DFT results

Ti2Se3S (#6) / r2SCAN+rVV10 / B_0 37 GPa
Fr2CuAsI6 (#225) / DFT-HSE06 / calculated minimum vertical gap between the valence and conduction bands 1.47 eV / calculated band gap in the presence of spin-orbit coupling 0.45 eV / calculated spin-orbit-corrected direct band-gap energy 1.17 eV
Ti2FeNiSb2 (#160) / DFT-r2SCAN / V_zz at the Fe nucleus 1.54 ×10²¹ V/m² / asymmetry parameter η of the Fe EFG tensor 0.00 / V_zz at the Ni nucleus -1.04 ×10²¹ V/m² / asymmetry parameter η of the Ni EFG tensor 0.00 / modulus of the nickel nuclear quadrupole coupling e²Qq/h 4.06 MHz / frequency of the uppermost Ni NQR line 2.03 MHz
Pt7BiSb2 (I4/mmm) / DFT-r2SCAN / bare conduction-electron plasma energy E_p 3.64 eV / minimum unscreened plasma energy over polarizations 3.38 eV / lowest-energy plasmon 20.69 eV / −ε_1/ε_2 at 633 nm 0.16 / fraction of incident sunlight absorbed by an opaque specimen 36 % / T_lum (film thickness 10 nm) 18 %